DFT results

Q: What does r2SCAN give for the CaCu5-type LaCo5(0001) surface (LaCo2-terminated, with 3 Co beneath)?
A: The work function is 3.12 eV.

Q: What does r2SCAN+U give for the Ni4TiGeO8(111) surface in F-43m, No. 216 (terminated by a half layer of Ni, with 4 O and Ge beneath, from the bulk band edges)?
A: The electron affinity is 1.78 eV.

Q: What does r2SCAN+rVV10 with HSE06 band edges give for a barium vacancy defect in Ba2ZnSb2 in Ibam, No. 72?
A: The transition level above valence band (0/-1) is 0.02 eV, the transition level below conduction band (0/-1) is 0.78 eV, the transition level above valence band (-1/-2) is 0.07 eV and the transition level below conduction band (-1/-2) is 0.72 eV.

Q: What does r2SCAN+rVV10 with HSE06 band edges give for nitrogen incorporated on the sulfur sublattice in MgHgCd2S4 in I-42m, No. 121 (growth conditions giving the lowest defect formation energy)?
A: The formation energy with Fermi level in mid gap is 3.85 eV.

Task: estimate the r2SCAN with HSE06 band edges result for a zinc self-interstitial in 6H-ZnS (remark: further charges may be stable).
Answer: zero phonon line (hole capture at charge +1) 2.27 eV, relaxation energy (hole capture at charge +1) 0.86 eV, emission peak if radiative (hole capture at charge +1) 1.41 eV and emission width at 300 K (hole capture at charge +1) 0.51 eV

Q: What does r2SCAN with HSE06 band edges give for lithium incorporated on the calcium sublattice in PbSb2O6-type CaSb2O6 in P-31m, No. 162?
A: The unpaired electrons (charge +3) is 2, the unpaired electrons (charge 0) is 1 and the unpaired electrons (charge -1) is 0.00.

Task: estimate the r2SCAN+rVV10 result for the Ag2In2Se3S(001) surface in C2, No. 5 (Ag-terminated, with Se beneath, from the bulk band edges).
Answer: ionization energy 5.65 eV

Q: What does r2SCAN with HSE06 band edges give for V on La's site in La4Si2O7S3 in I41/amd (site 16h at 0 0.01 0.34) (remark: further charges may be stable)?
A: The zero phonon line (electron capture at charge 0) is 2.21 eV, the relaxation energy (electron capture at charge 0) is 0.77 eV, the mean phonon energy (electron capture at charge 0) is 45 meV, the lower bound on the Huang Rhys factor (electron capture at charge 0) is 17.0, the classical barrier to nonradiative capture (electron capture at charge 0) is 0.68 eV and the emission peak if radiative (electron capture at charge 0) is 1.44 eV.

Task: estimate the r2SCAN result for the (101) surface of Ti2Cu3 in P4/nmm (ending in TiCu over TiCu and 2 Cu).
Answer: tensile surface stress averaged over directions 1.9 N/m

Q: What does r2SCAN with HSE06 band edges give for sulfur on the zinc site in spinel ZnSc2S4 (growth conditions giving the lowest defect formation energy) (remark: further charges may be stable)?
A: The formation energy with Fermi level in mid gap is 1.85 eV.

Q: What does r2SCAN give for the A15 Nb3Ge(211) surface (Nb-terminated, with NbGe beneath)?
A: The surface energy is 1.99 J/m2.

Task: estimate the r2SCAN with HSE06 band edges result for an arsenic vacancy defect in ZnSnAsP in I212121, No. 24 (remark: further charges may be stable).
Answer: zero phonon line (hole capture at charge -1) 0.69 eV, relaxation energy (hole capture at charge -1) 0.16 eV, mean phonon energy (hole capture at charge -1) 18 meV, lower bound on the Huang Rhys factor (hole capture at charge -1) 9.1, classical barrier to nonradiative capture (hole capture at charge -1) 0.42 eV and emission peak if radiative (hole capture at charge -1) 0.52 eV

Q: What does r2SCAN+rVV10 with HSE06 band edges give for N on Te's site in BiScTe3 in R3m (site 3a at 0 0 0.82)?
A: The transition level above valence band (0/-1) is 0.01 eV and the transition level below conduction band (0/-1) is 1.28 eV.

Task: estimate the r2SCAN result for the calcite-type GaBO3(10-11) surface (terminated by a half layer of BO, with O beneath, from the bulk band edges).
Answer: ionization energy 8.28 eV

Task: estimate the r2SCAN result for the Sc5ZrNi4(001) surface in P4/mmm, No. 123 (Zr-terminated, with Sc beneath).
Answer: work function 4.02 eV

Task: estimate the r2SCAN result for the (100) surface of SrPt3P in P4/nmm (ending in half a plane of SrPtP over 2 Pt).
Answer: surface energy 1.01 J/m2